Computed values

Al(CH₃)₃Cl* → Al(CH₃)₂Cl* + CH₃* on Mo(111) by harmonic transition-state theory on rev-vdW-DF2 (remark: this method missed its lab check on barriers) → log10 of the forward rate constant in s⁻¹ (200 °C) 12.3, log10 of the forward rate constant in s⁻¹ (300 °C) 12.4, log10 of the forward rate constant in s⁻¹ (400 °C) 12.4, log10 of the backward rate constant in s⁻¹ (300 °C, per site at unit coverages) -0.4